Computed values

Pb3Cd2S4Se [R3m]; PBE; ΔHf: -0.51 eV atom⁻¹
HfNbAlC [P-6m2, No. 187], P-6m2-ordered, unlike-pair fraction 33%; MACE-MPA-0 (machine-learned potential); ΔHf: -0.62 eV atom⁻¹
Ba2Sr3Cr5O15 [P4mm, No. 99]; PBE+U; ΔHf: -2.55 eV atom⁻¹
Sc3Ge2N3O4 [I-4m2, No. 119]; SCAN (remark: doubtful: it includes the strain energy of another functional's geometry); ΔHf: -1.78 eV atom⁻¹